Simulation summary

We ran BEEF-vdW on a sheet of VNb₃Te₈ (remark: not the ground state) and found that its DOS near E_F (about ±0.4 eV) is 0.551 states/eV per atom, its spin polarization P close to the Fermi level is 7.27 % and its max. atomic spin moment m_s is 1.766 Bohr magnetons.
We ran AM05 on a neutral missing Se atom (site 2 of 3) in Cd₄Mg₂Se₃Te₃ (#8) (36-atom cell, from the pure elements) (remark: doubtful: it includes the strain energy of another functional's geometry) and found that its ΔE_f is 3.25 eV.
When a neutral Au-on-La antisite in AuCuLaGe₂ (#119) (25-atom cell, from the pure elements) is calculated with PET-OMAD-S (machine-learned potential), the ΔE_f is 4.05 eV.
When a substitutional Cd impurity at the In site (site 6 of 6) in In₆P₂AsSb₃ (#25) (1 in 12) is calculated with HSE06 (remark: doubtful: it includes the strain energy of another functional's geometry), the energy of substitution is 0.71 eV.
We ran PBEsol on Ir₂CoCr₉ (#71) and found that its atomic volume is 11.7 Å3/atom.
When a neutral missing In atom (site 2 of 3) in Al₄In₃P₆As (#8) (42-atom cell) is calculated with r²SCAN, the average outward displacement of the defect's nearest neighbors is -0.122 Å and the maximum change in position of a host atom is 0.276 Å.
We ran PET-OMAD-S (machine-learned potential) on a substitutional As impurity at the Se site in Mo₃TaS₇Se (#156) (1 in 4) (remark: doubtful: it includes the strain energy of another functional's geometry) and found that its energy of substitution is 1.10 eV.
When Nb2Te (P4/nmm) is calculated with r2SCAN+D3(BJ), the a-axis length is 3.472 Å and the length of lattice vector c is 10.62 Å.
We ran r2SCAN+rVV10 on AlPtMnTi(110) surface (#216) (4.2 Å film) (remark: doubtful) and found that its surface energy per unit area is 1.91 J m⁻².
We ran r²SCAN on Tl₂HSBr(100) surface (#11) (6.0 Å film) and found that its height difference between the highest and lowest nuclei in the film is 4.587 Å and its shortest interatomic distance d_min is 1.346 Å.
We ran LDA on a neutral missing N atom (site 3 of 6) in ordered Ga₂.₅Al₁.₅N₃As (#156) (48-atom cell, from the pure elements) (remark: doubtful: it includes the strain energy of another functional's geometry) and found that its ΔE_f is 1.39 eV.
We ran HSE12s on Bi₂Y₂Ba₂S (#139) and found that its DOS near E_F (about ±0.2 eV) is 0.951 states/eV per atom.
When the (010) surface of Bi2InO4F (C2/m) (6.8 Å film) is calculated with r²SCAN, the conduction band minimum below the vacuum level is 3.73 eV.
When a (0001) film of Al₃Cr (about 9 Å thick) is calculated with HSE06, the net magnetic moment μ is 0.84 μB per atom.
We ran r²SCAN on Fe₃VTa₂ (#194) (remark: doubtful) and found that its DOS near E_F (about ±0.4 eV) is 0.878 states/eV per atom, its spin polarization P close to the Fermi level is 5.66 % and its max. atomic spin moment m_s is 1.934 Bohr magnetons.
We ran PBEsol on Hg₂Ba₃P₄ (#12) and found that its average distance from Hg to its 4 nearest neighbors is 2.692 Å.
We ran PBEsol on the (100) surface of Ta8Ni (I4/mmm) (9.5 Å film) and found that its work function φ is 3.98 eV.
We ran PBEsol on TlRuF₆(112̄0) surface (#166) (7.7 Å film) and found that its surface energy per unit area is 0.05 J m⁻².
When Fe₂Ge(101̄0) surface (#189) (22.8 Å film) is calculated with r²SCAN, the avg. NN distance r_NN is 2.423 Å, the height difference between the highest and lowest nuclei in the film is 21.57 Å and the shortest interatomic distance d_min is 2.337 Å.
When Cd₂BaLi₂Ge₂ (#166) is calculated with MS-B86bl, the DOS near E_F (about ±0.4 eV) is 0.242 states/eV per atom.
When MnScCsBr₆(112̄0) surface (#149) (3.4 Å film) is calculated with PBEsol, the net magnetic moment μ is 0.56 μB per atom.
When Y₈MgS₄ (#87) is calculated with SOGGA, the DOS near E_F (about ±0.4 eV) is 0.754 states/eV per atom.
We ran r²SCAN on InCuSTe(010) surface (#9) (12.4 Å film) and found that its surface energy per unit area is 0.39 J m⁻².
When BaMnZnF6 (P312) is calculated with r²SCAN, the max. atomic spin moment m_s is 4.610 Bohr magnetons.